Calculated properties

Ti₈Ni₃Pd (P4/mmm, no. 123) was studied in r2SCAN, where its volume-normalized absorption cross section of a small nanosphere in water (400–700 nm) equals 15 μm²/μm³ and its volume-normalized absorption cross section of a small nanosphere in water (700–1350 nm) equals 4.0 μm²/μm³.